Calculated properties

RPBE//rev-vdW-DF2 run on reaction MoH2Cp2* + H* → MoHCp2* + H2* on Si-terminated tetragonal MoSi2(112) (remark: this method puts whole depositions too far uphill) finished: reaction energy for separately adsorbed reactants and products = 0.51 eV
RPBE//rev-vdW-DF2 run on reaction Ru(Me-amd)2* + O* → Ru(CH3NC(CH3)NCH2)(Me-amd)* + OH* on Ru(10-11), Me-amd: N,N'-dimethylacetamidinate (remark: this method puts whole depositions too far uphill) finished: reaction energy for separately adsorbed reactants and products = 0.39 eV
optB88-vdW//rev-vdW-DF2 run on the reaction SiHCl3* → SiHCl2* + Cl* on Mo(110) (remark: not checked against measurements) finished: reaction energy for separately adsorbed reactants and products = -2.72 eV
ωB97M-V//r2SCAN+rVV10 run on amorphous WO3 with 4.1 OH per nm² (a model of tungsten's native oxide), reaction O-H* + HfCl4 → O-HfCl3* + HCl at a full inhibitor layer of (dimethylamino)trimethylsilane (bound by SiMe3(NMe2) + H* → SiC3H9* + C2H7N; 2.7 per nm²), less one molecule per cell,, 1.46 nm² cell (remark: not checked against measurements; one patch of a glass that a learned potential made) finished: reaction energy to the fully separated products, referenced to the separated reactants = 0.17 eV
r2SCAN+rVV10//rev-vdW-DF2 run on AlFI(ads) → AlI(ads) + F(ads) on Al-terminated Al3Ti(110) (remark: this method puts whole depositions too far uphill) finished: reaction energy for separately adsorbed reactants and products = 0.50 eV
r2SCAN+rVV10 run on Si(111), with one H on each top Si atom, etch step (*Si)SiH2(OH) → *Si(OH) + SiH2(g) (SiH2 leaving), 1.15 nm² cell (remark: this method missed its lab check on desorption; a structure isn't fully relaxed) finished: ΔE_rxn including desorption of the products = 3.08 eV
HSE06-D3(BJ)//r2SCAN+rVV10 run on β-Si3N4(0001) with 6.0 OH and 6.0 NH per nm², reaction Mo(MeCp)(CO)2(NO) → Mo(MeCp)(CO)(NO)* + CO (Mo(MeCp)(CO)2(NO) = dicarbonyl(methylcyclopentadienyl)(nitrosyl)molybdenum), 1.50 nm² cell (remark: not checked against measurements; the slab has a lower form) finished: ΔE, separated reactants → adsorbed products = 0.49 eV, reaction energy to the fully separated products, referenced to the separated reactants = 0.58 eV, E_des of the gaseous product = 0.09 eV
r2SCAN on r2SCAN+rVV10 geometries run on amorphous LaAlO3, reaction La-O + H2O → La-OH + H-O of one molecule with one La-O bond, at one 2.67 Å bond picked as typical, with the attacked La bonded to 7 O, and the leaving O to 1 Al and 3 La at angles of 100°, 102° and 103° to the bond (remark: the same calculation in r2SCAN+rVV10 missed its lab check on reaction energies; a learned potential made the glass; other bonds change too; the search is unsure in glasses with a metal; the molecule falls apart with no barrier; includes a lasting rearrangement of the glass) finished: reaction energy relative to the gas-phase molecule and the pristine glass (negative = exothermic) = -0.08 eV
rev-vdW-DF2//r2SCAN+rVV10 run on bare TiN(100), reaction HfCp2Cl2 → Hf(C5H5)Cl2* + C5H5* (HfCp2Cl2 = dichlorobis(cyclopentadienyl)hafnium), 1.16 nm² cell (remark: not checked against measurements) finished: energy change from isolated reactants to adsorbed products, surface annealed = -1.90 eV
r2SCAN+rVV10//rev-vdW-DF2 run on the reaction Al(Me-amd)(CH3)* → Al(CH3)* + Me-amd* on Al-terminated θ-CuAl2(001), Me-amd: N,N'-dimethylacetamidinate (remark: this method puts whole depositions too far uphill) finished: reaction energy for separately adsorbed reactants and products = 0.23 eV
ωB97M-V//r2SCAN+rVV10 run on amorphous SiO2 with 4.1 OH per nm², reaction Ru(PhEt)(Et-chd) → Ru(PhEt)* + Et-chd (Ru(PhEt)(Et-chd) = (1-ethyl-1,4-cyclohexadiene)(ethylbenzene)ruthenium) at a full inhibitor layer of (dimethylamino)trimethylsilane (bound by SiMe3(NMe2) + H* → SiC3H9* + C2H7N; 2.8 per nm²), less one molecule per cell,, 1.45 nm² cell (remark: not checked against measurements; a spectator ligand has slipped on or left its metal; one patch of a glass that a learned potential made; the slab has a lower form) finished: reaction energy to the fully separated products, referenced to the separated reactants = 1.97 eV
PBE0-D3(BJ) on r2SCAN+rVV10 geometries run on SnO2 glass, reaction Sn-O + HF → Sn-F + H-O of one molecule with one Sn-O bond, one bond chosen as representative, 2.25 Å long, coordination 6 O at the attacked Sn and 3 Sn at the leaving O, angles to the bond at that O 106° and 118° (remark: the same calculation in r2SCAN+rVV10 missed its lab check on reaction energies; a learned potential made the glass; other bonds change too; the search is unsure in glasses with a metal; the molecule splits at another bond first) finished: reaction energy relative to the gas-phase molecule and the pristine glass (negative = exothermic) = 0.49 eV
RPBE//rev-vdW-DF2 run on SiH3Cl* → SiH2Cl* + H* on Ru/Si-terminated RuSi(110) with the CsCl structure (remark: not checked against measurements) finished: reaction energy for separately adsorbed reactants and products = 0.01 eV
rev-vdW-DF2 run on CH3CCH2* → CH2CCH2* + H* on the N-terminated ε-TaN(10-11) surface (remark: not checked against measurements) finished: reaction energy for separately adsorbed reactants and products = -0.84 eV
optB88-vdW//rev-vdW-DF2 run on elementary step Al(CH3CH(CH2)CH3)Cl* → CH3CH(CH2)CH3* + AlCl* over NiAl(110) (Al/Ni-terminated) (remark: this method puts whole depositions too far uphill) finished: reaction energy for separately adsorbed reactants and products = 0.66 eV
r2SCAN+rVV10//rev-vdW-DF2 run on the reaction CCHCHC(C)CC* → CCHCHC(C)C* + C* on Ir(211) (remark: not checked against measurements) finished: reaction energy for separately adsorbed reactants and products = -0.40 eV
rev-vdW-DF2//r2SCAN+rVV10 run on Cu(111) (clean surface), reaction Mo(cht)(CO)3 → C10H7MoO3* + H* (by C-H scission; Mo(cht)(CO)3 = tricarbonyl(cycloheptatriene)molybdenum), 0.88 nm² of surface per supercell (remark: not checked against measurements) finished: ΔE, separated reactants → adsorbed products = -0.63 eV
optB88-vdW//rev-vdW-DF2 run on SiClI3(ads) → SiClI2(ads) + I(ads) on Si-terminated NbSi2(10-12) (remark: not checked against measurements) finished: reaction energy for separately adsorbed reactants and products = -1.54 eV
optB88-vdW//rev-vdW-DF2 run on formation of cyclo[CCCH(O)CHCHCH]* and H* from cyclo[CCHCH(O)CHCHCH]* on the Rh(211) facet (remark: not checked against measurements) finished: reaction energy for separately adsorbed reactants and products = -0.36 eV
optB88-vdW//rev-vdW-DF2 run on the reaction HCO* → CO* + H* on Si-terminated IrSi(011) (axes b < a < c) (remark: not checked against measurements) finished: reaction energy for separately adsorbed reactants and products = -0.07 eV
rev-vdW-DF2 run on adsorbed SiCH3 + adsorbed H → adsorbed CH4 + adsorbed Si over Co(0001) (remark: not checked against measurements) finished: reaction energy for separately adsorbed reactants and products = 0.76 eV
rev-vdW-DF2 run on elementary step RhCl(CO)2* + AlCl2* → Rh(CO)2* + AlCl3* on Al/Rh-terminated RhAl(110) (remark: this method puts whole depositions too far uphill) finished: reaction energy for separately adsorbed reactants and products = -0.57 eV
rev-vdW-DF2//r2SCAN+rVV10 run on a-Al2O3 with an OH site density of 7.2 sites/nm², reaction MoCl5 → MoCl4* + Cl* at a full inhibitor layer of pivalic acid (bound by tBuCOOH + OH* → C5H9O2* + H2O; 3.6 per nm²), less one molecule per cell,, 1.11 nm² of surface per supercell (remark: not checked against measurements; a surface atom is drawn up, over an unknown barrier; in the adsorbed product the ligand only bridges to the surface; one patch of a glass that a learned potential made; other bonds change too; the slab has a lower form) finished: ΔE, separated reactants → adsorbed products = -1.84 eV
RPBE//rev-vdW-DF2 run on H elimination from adsorbed cyclo[CH(CH2CH3)CH2CH2CH2CH2] to adsorbed cyclo[C(CH2CH3)CH2CH2CH2CH2] plus adsorbed H on the Si-terminated CoSi2(111) surface (remark: not checked against measurements) finished: reaction energy for separately adsorbed reactants and products = 0.49 eV
r2SCAN+rVV10 run on amorphous SiOCN containing 11 atomic percent hydrogen (modeled as Si40O40N18C10H14), reaction Si-O + NH3 → Si-NH2 + H-O of one molecule with one Si-O bond, at one 1.68 Å bond picked for a low transition state, with the attacked Si bonded to 2 O, 1 N and 1 C, and the leaving O to 2 Si at an angle of 153° to the bond (remark: this method missed its lab check on reaction energies; the glass is a bond-switching model) finished: reaction energy relative to the gas-phase molecule and the pristine glass (negative = exothermic) = -0.33 eV
PBE0-D3(BJ) on r2SCAN+rVV10 geometries run on Y2O3 glass, reaction Y-O + HF → Y-F + H-O of one molecule with one Y-O bond, at one 3.91 Å bond chosen for a low-lying TS, where the attacked Y has 5 O neighbors and the leaving O has 3 Y, at 81°, 89° and 136° to the bond (remark: the same calculation in r2SCAN+rVV10 missed its lab check on reaction energies; a learned potential made the glass; other bonds change too; the search is unsure in glasses with a metal; the molecule falls apart with no barrier; the attacked bond doesn't fully break; counted from a lower form of the glass) finished: reaction energy relative to the gas-phase molecule and the pristine glass (negative = exothermic) = -1.95 eV
PBE0-D3(BJ) on r2SCAN+rVV10 geometries run on Hf2Si2O5N2 glass, reaction Si-O + HF → Si-F + H-O of one molecule with one Si-O bond, one site picked for a low-lying TS, d(Si–O) = 1.62 Å, ∠Si–O–Si = 132°, attacked Si bound to 3 O + 1 N, leaving O to 2 Si (remark: the same calculation in r2SCAN+rVV10 missed its lab check on reaction energies; a learned potential made the glass; other bonds change too; the search is unsure in glasses with a metal; the molecule splits at another bond first; the attacked bond doesn't fully break) finished: reaction energy relative to the gas-phase molecule and the pristine glass (negative = exothermic) = -0.86 eV
ωB97M-V//r2SCAN+rVV10 run on amorphous MoO3 with 4.1 OH per nm² (a model of molybdenum's native oxide), carrying the product of O-H* + MoO2Cl2 → O-MoO2Cl* + HCl, reaction MoO2Cl* + H2 → MoHO2* + HCl, 1.46 nm² of surface per supercell (remark: not checked against measurements; one patch of a glass that a learned potential made; the precursor's own reaction is doubtful) finished: ΔE, separated reactants → adsorbed products = 0.75 eV, reaction energy to the fully separated products, referenced to the separated reactants = 1.06 eV, ΔE, separated reactants → separated products, annealed surface = 0.89 eV, E_des of the gaseous product = 0.31 eV
rev-vdW-DF2 run on decomposition of adsorbed SiF3CH3 to adsorbed CH3 and adsorbed SiF3 on Ni/Si-terminated NiSi(111) (remark: not checked against measurements) finished: reaction energy for separately adsorbed reactants and products = -0.97 eV
r2SCAN+rVV10 run on 2×1-reconstructed Si0.5Ge0.5(100) surface, one H per dimer atom, etch step (*Si)2(*SiH)GeH + F2(g) → (*Si)(*SiH)GeHF + *SiF (F2 breaking the Ge-Si back bond), Ge site with initial d(Ge–H) = 1.54 Å and d(Ge–Si) = 2.40, 2.41, 2.44 Å, 1.22 nm² supercell (remark: not checked against measurements; one random arrangement of the alloy) finished: energy change from the separated reactants to the product = -6.15 eV
r2SCAN+rVV10//rev-vdW-DF2 run on the reaction CHCHCH* → CHCHC* + H* on Si-terminated C54-TiSi2(111) (remark: not checked against measurements) finished: reaction energy for separately adsorbed reactants and products = 0.42 eV
optB88-vdW//rev-vdW-DF2 run on decomposition of adsorbed Mo((CH3)3CNH)(NH2) to adsorbed Mo(NH2) and (CH3)3CNH on the (001) surface of β-Mo2N terminated by molybdenum and nitrogen (remark: this method puts whole depositions too far uphill; the program warned about an electronic state) finished: reaction energy for separately adsorbed reactants and products = 0.93 eV